Calculated properties

gaseous Mo(CO)(CNMe)⁺, sextet, cation of: carbonyl(methyl isocyanide)molybdenum | r²SCAN-D4//ωB97X-D3(BJ) | electronic energy difference E(quartet) − E(sextet) 0.21 eV
the reaction Si2H6* → 2 SiH3* on Ni/Si-terminated NiSi(111) precovered with 2.6 Si per nm², 1.16 nm² cell | RPBE//rev-vdW-DF2 | ETS − E(separately adsorbed products) 2.05 eV | apparent activation barrier, referenced to the gas-phase reactant 1.29 eV